Simulation summary

Au2AgGa intermetallic (P4/mmm, tetragonal) by PET-OMat-S (machine-learned potential) -> formation enthalpy -0.11 eV atom⁻¹
Li2TeS3 (Cc) by mBEEF (remark: doubtful: it includes the strain energy of another functional's geometry) -> formation enthalpy -0.76 eV atom⁻¹
Y3AgAuIn intermetallic (I4/mmm, tetragonal) by LAK (remark: doubtful: it includes the strain energy of another functional's geometry) -> formation enthalpy -0.55 eV atom⁻¹
Ta2W2Re intermetallic (I4mm, tetragonal) by PET-OMAD-S (machine-learned potential) -> formation enthalpy -0.15 eV atom⁻¹
silver indium antimonide Ag3InSb2 (I4/mmm, tetragonal) by r2SCAN -> formation enthalpy 0.14 eV atom⁻¹
GaWO4F (P4/nmm, tetragonal) by HSE06 -> formation enthalpy -2.17 eV atom⁻¹
Co3Si (Pm-3m) by PBEsol -> formation enthalpy -0.32 eV atom⁻¹
ordered Hf0.25Zr0.75Cl2 (R3m, rhombohedral) by rev-vdW-DF2 (remark: doubtful: it includes the strain energy of another functional's geometry) -> formation enthalpy -1.85 eV atom⁻¹
ZrV2C (Cmcm) by r2SCAN -> formation enthalpy -0.39 eV atom⁻¹
YZn2SbO6 (R3) by SevenNet-0 (machine-learned potential) -> formation enthalpy -2.00 eV atom⁻¹
Pd2AuAl (P4/mmm) by PET-OMAD-S (machine-learned potential) -> formation enthalpy -0.63 eV atom⁻¹
ordered HgS0.25Se0.5Te0.25 (R3m, rhombohedral) by AM05 -> formation enthalpy -0.18 eV atom⁻¹
RhPt5 (C2/m) by SevenNet-0 (machine-learned potential) -> formation enthalpy 0.00 eV atom⁻¹
Zr3Pt3Ge2C (I-4m2, tetragonal) by HSE06 -> formation enthalpy -0.63 eV atom⁻¹
CoNi3 intermetallic (R-3m, rhombohedral) by r2SCAN+rVV10 -> formation enthalpy 0.00 eV atom⁻¹
Hf2InO (R3m) by LDA -> formation enthalpy -1.49 eV atom⁻¹
indium aluminum oxide InAlO3 (R-3, rhombohedral) by TM -> formation enthalpy -2.40 eV atom⁻¹
V6C3N (R3, rhombohedral) by r2SCAN -> formation enthalpy -0.75 eV atom⁻¹
Ta2RuNi intermetallic (P4/mmm, tetragonal) by r2SCAN -> formation enthalpy -0.23 eV atom⁻¹
MgPb3SeSTe2 (Pm) by PBEsol -> formation enthalpy -0.50 eV atom⁻¹
PbCrF6 (R-3) by r2SCAN -> formation enthalpy -2.70 eV atom⁻¹
Fr4BiAsSb4 (Fmm2, orthorhombic) by HSE06 (remark: doubtful: it includes the strain energy of another functional's geometry) -> formation enthalpy -0.37 eV atom⁻¹
ordered Al2Se1.5S0.5Te (C2, monoclinic) by HSE06 -> formation enthalpy -0.71 eV atom⁻¹
Tl2ZnGeS4 (I-42m) by r2SCAN+SOC -> formation enthalpy -0.57 eV atom⁻¹
BeAu2SiS4 (I-4) by r2SCAN+SOC -> formation enthalpy -0.47 eV atom⁻¹
Au2Ag (I4/mmm) by PBEsol -> formation enthalpy -0.02 eV atom⁻¹
tin ruthenium germanide SnRuGe (F-43m, cubic) by r2SCAN -> formation enthalpy 0.05 eV atom⁻¹
ordered Ga0.25Al0.75P0.75As0.25 (Amm2, orthorhombic) by PBEsol -> formation enthalpy -0.50 eV atom⁻¹
SrCaZnBiAs (Cmc21, orthorhombic) by PET-OMat-S (machine-learned potential) -> formation enthalpy -0.83 eV atom⁻¹
Mg3ZnO4 (P-43m) by PBEsol -> formation enthalpy -2.38 eV atom⁻¹
ordered Ga0.5Al0.5BAs2 (Pm, monoclinic) by r2SCAN -> formation enthalpy -0.08 eV atom⁻¹
ZnSn5 (Cmmm) by r2SCAN (remark: doubtful: it relaxed to a cell whose proportions differ from the given one's by over 8%) -> formation enthalpy 0.24 eV atom⁻¹